| Crystal | Space group | Case | Theory | Result |
|---|---|---|---|---|
| rhombohedral GaAl4N2As3 | R3m, #160 | (0001) plane strained biaxially by +1.5%, remaining dimensions unchanged | GGA-PBEsol | min. optical phonon freq. at Γ (imag. as negative) 47.65 1/cm |
| tetragonal NaBa4CuC2O10 | I-42m, #121 | under an applied pressure of 3 GPa | PBEsol+DMFT | maximum long-time d-shell magnetic moment in the paramagnetic phase 0.014 μB; largest instantaneous d-shell magnetic moment 0.812 μB |